| Formula | Space group | Theory | Result |
|---|---|---|---|
| La6Sn2GeTe3 | C2/m | r²SCAN+rVV10 | electron occupation of the 5p subshell per tin atom 3.0; occupied Sn 5p band center relative to the Fermi level -0.83 eV; electron occupation of the 4s subshell per germanium atom 1.4; occupied Ge 4s band center relative to the Fermi level -7.18 eV; electron occupation of the 4p subshell per germanium atom 3.1; occupied Ge 4p band center relative to the Fermi level -0.90 eV |
| Ti2Pt2Cu2ZnAl | P-4m2 | r²SCAN | electron occupation of the 3d subshell per titanium atom 3.0; occupied Ti 3d band center relative to the Fermi level -2.32 eV; electron occupation of the 5d subshell per platinum atom 9.0; occupied Pt 5d band center relative to the Fermi level -4.24 eV; electron occupation of the 3d subshell per copper atom 9.7; occupied Cu 3d band center relative to the Fermi level -3.27 eV |
| Ba2Pd2Ga | Immm | r²SCAN | electron occupation of the 4p subshell per gallium atom 2.6; occupied Ga 4p band center relative to the Fermi level -1.94 eV |
| U2Pu3O10 | C2/m | r²SCAN+U | electron occupation of the 6d subshell per uranium atom 1.4; VBM-referenced center of mass of the occupied U 6d partial DOS -5.26 eV; electron occupation of the 5f subshell per uranium atom 2.6; VBM-referenced center of mass of the occupied U 5f partial DOS -1.59 eV; electron occupation of the 6d subshell per plutonium atom 1.3; VBM-referenced center of mass of the occupied Pu 6d partial DOS -5.13 eV |
| Y3PdAl3Ge2 | P-62m | r²SCAN | electron occupation of the 4s subshell per germanium atom 1.3; occupied Ge 4s band center relative to the Fermi level -9.21 eV; electron occupation of the 4p subshell per germanium atom 3.0; occupied Ge 4p band center relative to the Fermi level -3.10 eV |
| Co2Pd4As3 | Amm2 | r²SCAN | electron occupation of the 3d subshell per cobalt atom 8.0; occupied Co 3d band center relative to the Fermi level -1.74 eV; electron occupation of the 4d subshell per palladium atom 9.2; occupied Pd 4d band center relative to the Fermi level -3.55 eV; electron occupation of the 4s subshell per arsenic atom 1.6; occupied As 4s band center relative to the Fermi level -12.58 eV |
| K2Np2PuSe6 | C2/m | r²SCAN+rVV10 | electron occupation of the 5f subshell per plutonium atom 5.2; occupied Pu 5f band center relative to the Fermi level -1.29 eV; electron occupation of the 4p subshell per selenium atom 4.6; occupied Se 4p band center relative to the Fermi level -2.50 eV |
| KTl(SeH)2 | I4/m | r²SCAN | electron occupation of the 3p subshell per potassium atom 6.0; VBM-referenced center of mass of the occupied K 3p partial DOS -13.57 eV; electron occupation of the 6s subshell per thallium atom 1.9; VBM-referenced center of mass of the occupied Tl 6s partial DOS -4.30 eV; electron occupation of the 6p subshell per thallium atom 1.0; electron occupation of the 1s subshell per hydrogen atom 0.6 |
| Bi2FeO(SeO3)2Cl3 | P21/m | r²SCAN+U+rVV10 | electron occupation of the 4p subshell per selenium atom 2.1; VBM-referenced center of mass of the occupied Se 4p partial DOS -5.11 eV; electron occupation of the 3p subshell per chlorine atom 5.5; VBM-referenced center of mass of the occupied Cl 3p partial DOS -1.67 eV; electron occupation of the 2p subshell per oxygen atom 4.9; VBM-referenced center of mass of the occupied O 2p partial DOS -3.21 eV |
| La4AsN2Te2 | C2/m | r²SCAN+rVV10 | electron occupation of the 4p subshell per arsenic atom 3.6; VBM-referenced center of mass of the occupied As 4p partial DOS -1.36 eV; electron occupation of the 2p subshell per nitrogen atom 3.8; VBM-referenced center of mass of the occupied N 2p partial DOS -1.47 eV; electron occupation of the 5s subshell per tellurium atom 1.7; VBM-referenced center of mass of the occupied Te 5s partial DOS -10.15 eV |
| Zn3MnSe4 | I-42m | r²SCAN | electron occupation of the 3d subshell per zinc atom 10; VBM-referenced center of mass of the occupied Zn 3d partial DOS -6.55 eV; electron occupation of the 3d subshell per manganese atom 5.3; VBM-referenced center of mass of the occupied Mn 3d partial DOS -2.63 eV; electron occupation of the 4p subshell per selenium atom 5.2; VBM-referenced center of mass of the occupied Se 4p partial DOS -2.61 eV |
| Ba9Zn4N | I4/m | r²SCAN | electron occupation of the 5p subshell per barium atom 6.0; occupied Ba 5p band center relative to the Fermi level -14.24 eV; electron occupation of the 3d subshell per zinc atom 10; occupied Zn 3d band center relative to the Fermi level -7.14 eV; electron occupation of the 2p subshell per nitrogen atom 4.8; occupied N 2p band center relative to the Fermi level -1.79 eV |
| LaY2AlO | P4/mmm | r²SCAN | electron occupation of the 5d subshell per lanthanum atom 2.3; occupied La 5d band center relative to the Fermi level -2.05 eV; electron occupation of the 4f subshell per lanthanum atom 0.1; occupied La 4f band center relative to the Fermi level -2.55 eV; electron occupation of the 4d subshell per yttrium atom 1.9; occupied Y 4d band center relative to the Fermi level -1.99 eV |
| WRu3 | Imm2 | r²SCAN | electron occupation of the 5d subshell per tungsten atom 4.8; occupied W 5d band center relative to the Fermi level -3.16 eV; electron occupation of the 4d subshell per ruthenium atom 7.2; occupied Ru 4d band center relative to the Fermi level -3.07 eV |
| SmPtGa | Pnma | r²SCAN | electron occupation of the 5d subshell per samarium atom 2.1; occupied Sm 5d band center relative to the Fermi level -2.76 eV; electron occupation of the 5d subshell per platinum atom 8.9; occupied Pt 5d band center relative to the Fermi level -3.61 eV; electron occupation of the 4s subshell per gallium atom 1.2; occupied Ga 4s band center relative to the Fermi level -6.70 eV |
| La2Ru3IrGe4 | P-4m2 | r²SCAN | electron occupation of the 5d subshell per lanthanum atom 2.0; occupied La 5d band center relative to the Fermi level -2.80 eV; electron occupation of the 4f subshell per lanthanum atom 0.2; occupied La 4f band center relative to the Fermi level -1.96 eV; electron occupation of the 4d subshell per ruthenium atom 7.5; occupied Ru 4d band center relative to the Fermi level -2.29 eV |
| Ba2Pt4CuGe3 | P-4m2 | r²SCAN | electron occupation of the 5p subshell per barium atom 6.0; occupied Ba 5p band center relative to the Fermi level -13.14 eV; electron occupation of the 5d subshell per platinum atom 9.1; occupied Pt 5d band center relative to the Fermi level -3.38 eV; electron occupation of the 3d subshell per copper atom 9.8; occupied Cu 3d band center relative to the Fermi level -2.40 eV |
| PrAuGe | P63mc | r²SCAN | electron occupation of the 4p subshell per germanium atom 3.2; occupied Ge 4p band center relative to the Fermi level -2.74 eV |
| TaNbRu2Sb2 | Pm | r²SCAN | electron occupation of the 5s subshell per antimony atom 1.4; VBM-referenced center of mass of the occupied Sb 5s partial DOS -10.14 eV; electron occupation of the 5p subshell per antimony atom 3.4; VBM-referenced center of mass of the occupied Sb 5p partial DOS -3.62 eV |
| CdAl2TeO6 | C2/c | r²SCAN | electron occupation of the 4d subshell per cadmium atom 9.9; VBM-referenced center of mass of the occupied Cd 4d partial DOS -6.77 eV; electron occupation of the 3p subshell per aluminum atom 0.7; VBM-referenced center of mass of the occupied Al 3p partial DOS -3.56 eV; electron occupation of the 5s subshell per tellurium atom 1.5; VBM-referenced center of mass of the occupied Te 5s partial DOS -8.32 eV |
| MnH2S2 | C2/m | r²SCAN+rVV10 | electron occupation of the 3d subshell per manganese atom 5.3; VBM-referenced center of mass of the occupied Mn 3d partial DOS -3.67 eV; electron occupation of the 1s subshell per hydrogen atom 1.0; VBM-referenced center of mass of the occupied H 1s partial DOS -5.00 eV; electron occupation of the 3p subshell per sulfur atom 4.5; VBM-referenced center of mass of the occupied S 3p partial DOS -3.25 eV |
| Ca2AlGeAs | P21/m | r²SCAN | electron occupation of the 3p subshell per aluminum atom 2.1; electron occupation of the 4s subshell per germanium atom 1.4; VBM-referenced center of mass of the occupied Ge 4s partial DOS -8.14 eV; electron occupation of the 4p subshell per germanium atom 3.7; VBM-referenced center of mass of the occupied Ge 4p partial DOS -2.21 eV; electron occupation of the 4s subshell per arsenic atom 1.7 |
| Ba2IBrF2 | P4mm | r²SCAN+rVV10 | electron occupation of the 5p subshell per barium atom 6.0; VBM-referenced center of mass of the occupied Ba 5p partial DOS -10.90 eV; electron occupation of the 5p subshell per iodine atom 5.7; VBM-referenced center of mass of the occupied I 5p partial DOS -0.71 eV; electron occupation of the 4p subshell per bromine atom 5.8; VBM-referenced center of mass of the occupied Br 4p partial DOS -1.03 eV |
| Sr2NiRuIn4 | Amm2 | r²SCAN | electron occupation of the 5p subshell per indium atom 2.3; occupied In 5p band center relative to the Fermi level -2.47 eV |